| crystal | space group | case | method | remark | result |
|---|---|---|---|---|---|
| scandium germanide ScGe2 | Cmcm | (001) plane strained biaxially by +2%, remaining dimensions unchanged | GGA-PBEsol | without LO-TO splitting | top optical phonon 261 cm⁻¹ |
| Ge4SSeTe2 | R-3m | - | B3LYP+SOC | - | calculated band gap 1.2 eV |
| BaCdOPo | P6_3mc | +1.5% (10-10) biaxial strain | GGA-PBEsol | - | calculated smallest direct gap 0.590 eV |
| Ta2V4CN2 | C2 | lattice parameters set to Ta2Nb4CN2 values | AM05 | - | density of states within about 0.2 eV of the Fermi level 0.619 states/eV per atom |